First-principles data

| Formula | Symmetry | Case | Method | Remark | Result |
|---|---|---|---|---|---|
| amorphous In-Ga-Zn oxide (In:Ga:Zn = 2:3:1) | - | O atom (neighbours Ga at 1.92 Å (which has 5 O), Ga at 1.94 Å (5 O), Zn at 2.03 Å (4 O), In at 2.43 Å (6 O)), defect-free, quenched sample 1 | LAK ΔSCF on r2SCAN geometries | not checked against measurements; a learned potential made the glass | O 1s core-level shift (CLS) from the mean O binding energy in the pristine film -0.01 eV |
| a-In–Ga–Zn–O with cation ratio In:Ga:Zn = 1:1:2 | - | O atom (of those within 4 Å) whose 1s level changes most at an O vacancy holding two H (charge 0) | r2SCAN ΔSCF | not checked against measurements; a learned potential made the glass; some sites include a lasting rearrangement of the glass | O 1s ⟨ΔEb⟩ over 5 sites (zero at the mean O binding energy of the film without defects) -0.10 eV; shift in O 1s core-electron binding energy (ΔCEBE) from the O average of the film without defects, minimum of 5 sites -0.81 eV; O 1s core-level binding energy shift relative to the O average in the defect-free film (maximum over 5 sites) 0.31 eV; site-to-site variation (1σ) in the O 1s core-level shift across 5 sites 0.49 eV |
| Si4O5N2 on Si(001) | - | O atom (bonded to 2 Si at 1.67 to 1.70 Å with an angle of 151°; 1.4 Å from the defect's centre; 0.1 Å into the Si from the interface) at a Si vacancy (charge 0; 0.6 Å into the Si from the interface) in a stack | PBEsol ΔSCF on HSE06 geometries | atoms' shifts narrowly missed their lab check; one small model of the interface; atoms move off their sites; includes this model's interface dipole | core-level shift (CLS) of O 1s from its mean binding energy inside the pristine (defect-free) amorphous Si4O5N2 -0.79 eV; initial-state contribution to the O 1s core-level shift relative to the mean line position inside defect-free amorphous Si4O5N2 0.31 eV; final-state contribution to the O 1s core-level shift relative to the mean line inside defect-free amorphous Si4O5N2 -1.10 eV |
| amorphous InGaZnO4 (a-InGaZnO4) | - | O atom (neighbours Ga at 1.87 Å (which has 4 O), Zn at 1.90 Å (4 O), In at 2.10 Å (5 O)), melt-quench model no. 2, without defects | HSE06 ΔSCF on r2SCAN geometries | not checked against measurements; a learned potential made the glass | O 1s core-level shift (CLS) from the mean O binding energy in the pristine film -0.06 eV |
| bare TiN(100) | - | O atom (bonded to H and C, and to Ti of the surface) of intact adsorbed tBuCOOH, coverage 0.86 per nm² | RPBE ΔSCF on r2SCAN+rVV10 geometries | not checked against measurements; at best metastable, as a reacted form is lower | core-level O 1s binding-energy shift (relative to O bonded to H and C in gaseous tBuCOOH, after adding the adsorbate-free surface's work function) -4.01 eV |
| amorphous In2O3 (a-In2O3) | - | O atom (neighbours In at 2.11 Å (which has 6 O), In at 2.11 Å (6 O), In at 2.16 Å (6 O), In at 2.35 Å (6 O)), melt-quench model no. 4, without defects | LAK ΔSCF on r2SCAN geometries | not checked against measurements; a learned potential made the glass | O 1s core-level shift (CLS) from the mean O binding energy in the pristine film 0.05 eV |
| a-In–Ga–Zn–O with cation ratio In:Ga:Zn = 4:2:3 | - | O atom (neighbours Zn at 1.96 Å (which has 4 O), Ga at 2.02 Å (3 O), Zn at 2.06 Å (4 O), In at 2.09 Å (6 O); 3.17 Å from the defect) at an O vacancy holding one H (charge -1; as H on metal; the missing O was bonded to 1 In, 1 Ga and 1 Zn; nearest metals Ga at 1.4 Å, In at 1.8 Å, Zn at 2.2 Å, In at 3.2 Å and Zn at 3.3 Å) | LAK ΔSCF on r2SCAN geometries | not checked against measurements; a learned potential made the glass; it may ionize in a larger cell; metals trap two of the electrons, and in HSE06 such forms are almost never as stable as charge +1; without the cell's charged background, about 0.2 eV higher per unit of positive charge | O 1s core-level shift (CLS) from the mean O binding energy in the pristine film -0.19 eV |
| amorphous HfO2 on amorphous SiO2 | - | O atom (bonded to 4 Hf at 2.07 to 2.31 Å; 5.6 Å into the amorphous HfO2 from the interface) in a stack | PBEsol ΔSCF on HSE06 geometries | atoms' shifts narrowly missed their lab check; one small model of the interface | ΔEB(O 1s) referenced to the average line position inside the a-HfO2 layer -0.04 eV; initial-state (IS) term of the O 1s core-level shift (CLS) with the mean line inside the amorphous HfO2 taken as zero 0.02 eV; final-state part of the O 1s CLS (vs. a-HfO2 interior mean) -0.06 eV |
| α-cristobalite SiO2(101) slab with single (Q3) silanols at a coverage of 4.9 nm⁻² | - | O atom (in C2H6InO3; bonded to 2 O) of the adsorbed product of the step O-InMe2* + O3 → O-InMe(CH2-OOOH)* (earlier: InMe3 binds at O-H and loses Me as CH4), surface concentration Γ = 0.61 nm⁻² | PBEsol ΔSCF on r2SCAN+rVV10 geometries | not checked against measurements; the product may have lower forms; less sure, as electrons probably drifted into a level that the hole pulls down | core-level O 1s binding-energy shift (relative to O bonded to 2 O in gaseous O3) -6.96 eV |
| a-In–Ga–Zn–O with cation ratio In:Ga:Zn = 1:3:6 | - | O atom (neighbours Ga at 1.87 Å (which has 4 O), Zn at 2.07 Å (4 O), Zn at 2.07 Å (4 O), In at 2.24 Å (5 O)), melt-quench model no. 3, without defects | HSE06 ΔSCF on r2SCAN geometries | not checked against measurements; a learned potential made the glass | O 1s core-level shift (CLS) from the mean O binding energy in the pristine film 0.13 eV |
| α-Al2O3 | R-3c | vacancy of O, charge -2, atom: O with 3 Al at 1.74 to 1.83 Å, 2.9 Å from the defect | PBEsol ΔSCF on r2SCAN geometries | such values missed their lab check | change in oxygen 1s binding energy from its perfect-crystal value -2.11 eV |
| amorphous In-Ga-Zn oxide (In:Ga:Zn = 1:3:2) | - | O atom (of a hydroxyl; neighbours Ga at 1.95 Å (which has 3 O), In at 2.15 Å (6 O); H at 0.988 Å; 0.99 Å from the defect) at interstitial H (charge -1; as a hydroxyl; nearest metals Ga at 2.4 Å, In at 2.7 Å, In at 2.8 Å, Ga at 3.1 Å and Zn at 3.4 Å) | r2SCAN ΔSCF | a learned potential made the glass; metals trap two of the electrons, and in HSE06 such forms are almost never as stable as charge +1; without the cell's charged background, about 0.2 eV higher per unit of positive charge | O 1s core-level shift (CLS) from the mean O binding energy in the pristine film 0.70 eV |
| amorphous Al2O3 on an amorphous InGa3Zn2O8 substrate | - | O atom (bonded to 1 H at 0.97 Å, 1 Ga at 1.86 Å and 1 In at 2.31 Å; bonded to the added H; 3.8 Å into the amorphous InGa3Zn2O8 from the interface) at a Ga vacancy with added 2 H (charge -1; 2.4 Å into the amorphous InGa3Zn2O8 from the interface) in a stack | HSE06 ΔSCF | atoms' shifts narrowly missed their lab check; one small model of the interface; includes a wider rearrangement of the stack | core-level shift (CLS) of O 1s from its mean binding energy inside the pristine (defect-free) amorphous InGa3Zn2O8 0.85 eV |
| a-Al2O3/ML-MoS2 | - | O atom (bonded to 2 Al at 1.68 to 1.72 Å with an angle of 119°; 3.1 Å from the defect's centre; 2.1 Å into the amorphous Al2O3 from the interface) at an O dangling bond (backed by two Al) with added H (charge 0; 1.7 Å into the amorphous Al2O3 from the interface) in a stack | PBEsol ΔSCF on HSE06+D3(BJ) geometries | atoms' shifts narrowly missed their lab check; one small model of the interface; includes a wider rearrangement of the stack | O 1s CLS vs. the same atom with the defect absent -1.97 eV; initial-state O 1s binding energy shift relative to the same atom in the defect-free structure -2.00 eV; ΔEB^final(O 1s), screening term only, vs. the same atom without the defect 0.03 eV |
| H/Ru(0001) (1 ML, fcc hollow) | - | O atom (in C3H7O; bonded to C, and to 3 Ru of the surface) of reacted acetone (turned into C3H7O (with H from the slab, on Ru)), surface concentration Γ = 0.99 nm⁻² | RPBE ΔSCF on r2SCAN+rVV10 geometries | not checked against measurements; other products may be lower | core-level O 1s binding-energy shift (relative to O bonded to C in gaseous acetone, after adding the adsorbate-free surface's work function) -1.70 eV |
| monoclinic gallia | - | Zr replacing Ga, charge +1, on the Ga site with 6 O at 1.94 to 2.07 Å, atom: O with 2 Ga at 1.86 to 1.98 Å and 1 Zr at 2.02 Å, 2.0 Å from the defect | r2SCAN ΔSCF | such values missed their lab check | ΔEB(O 1s) relative to the same site in the perfect lattice 0.63 eV; ΔEB(O 1s) relative to the perfect-crystal O site average 0.41 eV; O 1s initial-state CLS vs. the equivalent site in defect-free bulk 0.69 eV; final-state contribution to the O 1s core-level shift relative to the same site in the perfect crystal -0.06 eV |